| formula | case | method | remark | result |
|---|---|---|---|---|
| reaction HI* → H* + I* on Ir(111) precovered with 1.9 (MeCp) per nm² | 1.61 nm² cell | r2SCAN+rVV10//rev-vdW-DF2 | the same calculation in rev-vdW-DF2 missed its lab check on clean surfaces' barriers; the saddle is mainly another motion than the bond's breaking | transition-state energy relative to the adsorbed reactant 0.23 eV; reverse Ea relative to isolated adsorbed products 2.20 eV |
| CH3CCH(ads) → CH2CCH(ads) + H(ads) on HfN(100) with mixed Hf/N termination | - | optB88-vdW//rev-vdW-DF2 | the same calculation in rev-vdW-DF2 missed its lab check | transition-state energy relative to the adsorbed reactant 1.14 eV; ETS − E(gas-phase reactant) -0.70 eV |
| CH3CH2CHC(ads) → CH3CHCHC(ads) + H(ads) on RuAl(110) with mixed Al/Ru termination | - | RPBE//rev-vdW-DF2 | - | transition-state energy relative to the adsorbed reactant 0.80 eV |
| CoH(PF3)4* → Co(PF3)4* + H* on Co(0001) | - | optB88-vdW//rev-vdW-DF2 | the same calculation in rev-vdW-DF2 missed its lab check; it probably has a faster way to split | transition-state energy relative to the adsorbed reactant 0.31 eV; ETS − E(gas-phase reactant) -0.47 eV |
| the reaction AlH(CH3)2I* → Al(CH3)2I* + H* on Al/Cu-terminated η2-CuAl(001) (axes b < c < a) | - | r2SCAN+rVV10//rev-vdW-DF2 | the same calculation in rev-vdW-DF2 missed its lab check; the barrier may be too low, as DFT didn't follow the whole path | transition-state energy relative to the adsorbed reactant 0.65 eV |
| the reaction HCHO* → CH2* + O* on Ru(0001) precovered with 2.0 CH2CHCHCH2 per nm² | 1.02 nm² cell | rev-vdW-DF2 | this method missed its lab check on clean surfaces' barriers | transition-state energy relative to the adsorbed reactant 0.96 eV; reverse Ea relative to isolated adsorbed products 1.86 eV; transition-state destabilization relative to the clean surface, both energies referenced to the gas (positive = less stable) 0.02 eV |
| the reaction Mo(CH2CHCH2)Cp(CO)2* → Mo(cyclo[CCHCHCHCH])(CH2CHCH2)(CO)2* + H* on Mo(321) precovered with 6.6 CO per nm² | 1.67 nm² cell | optB88-vdW//rev-vdW-DF2 | the same calculation in rev-vdW-DF2 missed its lab check on clean surfaces' barriers; an adsorbate's ring lies on the surface, and has nearly left its metal; the barrier may be far too high, as the path may not begin at the reactant's lowest pose; the barrier may be too low, as DFT didn't follow the whole path | transition-state energy relative to the adsorbed reactant 1.51 eV |
| reaction Al(CH3)3* → Al(CH3)2* + CH3* on Al/Sc-terminated Al3Sc(111) precovered with 7.7 Br per nm² | 1.16 nm² cell | r2SCAN+rVV10//rev-vdW-DF2 | the same calculation in rev-vdW-DF2 missed its lab check on clean surfaces' barriers | transition-state energy relative to the adsorbed reactant 1.59 eV; ETS − E(gas-phase reactant) 1.09 eV |
| H2O2* dissociation to OOH* and H* on the Rh(111) surface at a Cp precoverage of 1.9 nm⁻² | 1.57 nm² cell | rev-vdW-DF2 | this method missed its lab check on clean surfaces' barriers; a reactant or product has no intact minimum; further bonds break past the saddle | transition-state energy relative to the adsorbed reactant 0.54 eV |
| the reaction SiH4* → SiH3* + H* on Si-terminated NiSi2(111) precovered with 7.8 Cl per nm² | 1.15 nm² cell | rev-vdW-DF2 | this method missed its lab check on clean surfaces' barriers; the surface itself rearranges; the layer rearranges into a higher form than its reference, and a lower one may exist | transition-state energy relative to the adsorbed reactant 1.77 eV; reverse Ea relative to isolated adsorbed products 0.76 eV; ETS − E(gas-phase reactant) 1.63 eV; transition-state destabilization relative to the clean surface, both energies referenced to the gas (positive = less stable) 1.02 eV |
| Co(CO)* → Co* + CO* on the Si-terminated (111) surface of CoSi2 | - | optB88-vdW//rev-vdW-DF2 | the same calculation in rev-vdW-DF2 missed its lab check; the barrier may be too low, as DFT didn't follow the whole path | transition-state energy relative to the adsorbed reactant 1.58 eV |
| reaction Ti(CH3)Cp2* → TiCp2* + CH3* on Si/Ti-terminated Ti5Si3(0001) | - | optB88-vdW//rev-vdW-DF2 | the same calculation in rev-vdW-DF2 missed its lab check; the program warned about an electronic state; an adsorbate's ring lies on the surface, and has nearly left its metal | transition-state energy relative to the adsorbed reactant 0.60 eV |
| elementary step CoH(PF3)4* → Co(PF3)4* + H* on CoSi(100) (Co/Si termination, P precoverage 5.1 nm⁻²) | 1.56 nm² cell | optB88-vdW//rev-vdW-DF2 | the same calculation in rev-vdW-DF2 missed its lab check on clean surfaces' barriers | transition-state energy relative to the adsorbed reactant 0.91 eV; ETS − E(gas-phase reactant) 0.15 eV |
| SiI3CH3(ads) → CH3(ads) + SiI3(ads) on hexagonal MoSi2(10-11) (Si termination) | - | r2SCAN+rVV10//rev-vdW-DF2 | the same calculation in rev-vdW-DF2 missed its lab check | transition-state energy relative to the adsorbed reactant 1.78 eV; ETS − E(gas-phase reactant) 1.06 eV |
| dissociation of adsorbed Mo(NH2)I4 into adsorbed Mo(NH)I4 and H on Mo/N-terminated β-Mo2N(001) | - | optB88-vdW//rev-vdW-DF2 | the same calculation in rev-vdW-DF2 missed its lab check; close to its periodic image, so may depend on the cell's size | transition-state energy relative to the adsorbed reactant 1.36 eV |
| the reaction SiClOCH(CH3)2* → CH3CH(CH3)O* + SiCl* on Si/Ti-terminated C54-TiSi2(131) (axes a < b < c) | - | RPBE//rev-vdW-DF2 | - | transition-state energy relative to the adsorbed reactant 0.38 eV |